Simulation summary

LuCu4Au in F-43m; HSE; density of electronic states g(E) within roughly 0.2 eV on either side of the Fermi level 0.418 states/eV per atom
Be3HgS4 in #65; GGA-PBEsol; density of electronic states g(E) within roughly 0.2 eV on either side of the Fermi level 0.090 states/eV per atom
Cd3GeN in Pm-3m, on the lattice of Mg3GeN; GGA-PBEsol; density of electronic states g(E) within roughly 0.2 eV on either side of the Fermi level 0.396 states/eV per atom
Mg2GeSi in Amm2; GGA-PBEsol; density of electronic states g(E) within roughly 0.2 eV on either side of the Fermi level 0.334 states/eV per atom; intraband plasma frequency ωp (isotropic average) 5.861 eV; ρ × λ (directional average) 13.17 10⁻¹⁶ Ω m²
TiCo2Al2 in I4/mmm; DFT-LDA; density of electronic states g(E) within roughly 0.2 eV on either side of the Fermi level 0.790 states/eV per atom; spin polarization ratio near the Fermi energy -16.85 %; maximum site-projected spin moment 1.271 μB
ZrPd2 in #139; DFT-LDA; density of electronic states g(E) within roughly 0.2 eV on either side of the Fermi level 0.624 states/eV per atom; average Fermi velocity 3.759 10⁵ m/s
Au3Ag4 in Immm, +3.6% uniaxial strain along [010], other dimensions held; GGA-PBEsol; density of electronic states g(E) within roughly 0.2 eV on either side of the Fermi level 0.247 states/eV per atom; E_strained − E_unstrained 10.63 meV atom⁻¹; uniaxial stress (tension positive) 5.418 GPa
Hf2RhCu3 in #99, at p = 4 GPa; vdW-DF3-opt1; density of electronic states g(E) within roughly 0.2 eV on either side of the Fermi level 0.495 states/eV per atom
molybdenum diarsenide in #12, (001) plane strained biaxially by -1.6%; r2SCAN+SOC; density of electronic states g(E) within roughly 0.2 eV on either side of the Fermi level 0.276 states/eV per atom
CaYPt2 in #123, +1.5% strain applied along the [001] axis; HSE; density of electronic states g(E) within roughly 0.2 eV on either side of the Fermi level 0.424 states/eV per atom; E_strained − E_unstrained 1.266 meV atom⁻¹; uniaxial stress (tension positive) 1.543 GPa
dizirconium silicide in #140; WC; density of electronic states g(E) within roughly 0.2 eV on either side of the Fermi level 0.539 states/eV per atom
Hg7Cu in #69, with the lattice vectors of Ag7Cu; SCAN+rVV10 (remark: doubtful); density of electronic states g(E) within roughly 0.2 eV on either side of the Fermi level 0.336 states/eV per atom
PtAl4Si in #166; GGA-PBEsol; density of electronic states g(E) within roughly 0.2 eV on either side of the Fermi level 0.307 states/eV per atom; VRH shear modulus G 42.92 GPa; Young's modulus (Voigt–Reuss–Hill average) 113.5 GPa; stiffness matrix element C11 164.5 GPa; stiffness matrix element C12 99.18 GPa; stiffness matrix element C13 61.60 GPa
HfInZn in #129; vdW-DF-cx; density of electronic states g(E) within roughly 0.2 eV on either side of the Fermi level 0.552 states/eV per atom
Sc4SnO2Se in #187; GGA-PBEsol; density of electronic states g(E) within roughly 0.2 eV on either side of the Fermi level 0.397 states/eV per atom; VRH shear modulus G 73.80 GPa; Young's modulus (Voigt–Reuss–Hill average) 183.5 GPa; stiffness matrix element C11 202.0 GPa; stiffness matrix element C12 71.25 GPa; stiffness matrix element C13 76.67 GPa
NbMoGe4 in #12; GGA-PBEsol; density of electronic states g(E) within roughly 0.2 eV on either side of the Fermi level 0.312 states/eV per atom; VRH shear modulus G 130.9 GPa; Young's modulus (Voigt–Reuss–Hill average) 311.3 GPa; intraband plasma frequency ωp (isotropic average) 3.961 eV; ρ × λ (directional average) 17.76 10⁻¹⁶ Ω m²; isotropic Poisson ratio (VRH) 0.189